DFT results

Q: What does transition-state theory on r2SCAN+rVV10 give for the reaction HfCl4 → HfCl3* + Cl* on bare β-Mo2N(001) (surface cell area 1.44 nm², p = 10 Pa) (remark: this method missed its lab check on sticking probabilities; r2SCAN+rVV10's magnetism here may be an artefact; the product is barely a minimum; the slab has a lower form)?
A: The log10(k_rev/s⁻¹) at 250 °C is 12.1.

Task: estimate the transition-state theory on optB88-vdW//r2SCAN+rVV10 result for the reaction Ru(tmm)(CO)3 → Ru(tmm)(CO)2* + CO (Ru(tmm)(CO)3 = tricarbonyl(trimethylenemethane)ruthenium) at a full inhibitor layer of butanethiol (bound by BuSH → C4H9S* + H*; 0.8 per nm²) on adsorbate-free amorphous HfO2 (surface cell area 1.19 nm², p = 10 Pa) (remark: not checked against measurements; from a constrained structure, not a true saddle; one patch of a glass that a learned potential made; with estimated vibrations).
Answer: log10 of net reaction events per site per second at 150 °C, disregarding competing reactions -12.5, log10 of net reaction events per site per second at 250 °C, disregarding competing reactions -9.3 and log10 of net reaction events per site per second at 350 °C, disregarding competing reactions -7.9

Task: estimate the optB88-vdW//r2SCAN+rVV10 result for the reaction SiH(NMe2)3 → Si(NMe2)3* + H* (SiH(NMe2)3 = tris(dimethylamino)silane) at a full inhibitor layer of aniline (bound by aniline → C6H6N* + ½ H2; 2.7 per nm²), less one molecule per cell, on clean W(110) surface (in-plane cell area 1.48 nm²) (remark: not checked against measurements).
Answer: TS energy relative to separated reactants -0.49 eV, barrier height measured from the adsorbed state 0.69 eV and reaction energy before product desorption, relative to the separated reactants -0.87 eV

Q: What does transition-state theory on rev-vdW-DF2//r2SCAN+rVV10 give for the reaction Ru(PhEt)(Et-chd) → Ru(PhEt)* + Et-chd* (Ru(PhEt)(Et-chd) = (1-ethyl-1,4-cyclohexadiene)(ethylbenzene)ruthenium) at a full inhibitor layer of (dimethylamino)trimethylsilane (bound by SiMe3(NMe2) → SiC5H14N* + ½ H2; 1.9 per nm²) on clean Ru(0001) surface (surface cell area 1.57 nm², p = 10 Pa) (remark: not checked against measurements; from a constrained structure, not a true saddle; the inhibitors move aside, over an unknown barrier; with estimated vibrations)?
A: The Arrhenius activation energy at 250 °C, relative to the adsorbed state is 2.90 eV and the log10 of the rate constant from the adsorbed state in s⁻¹ at 250 °C is -12.9.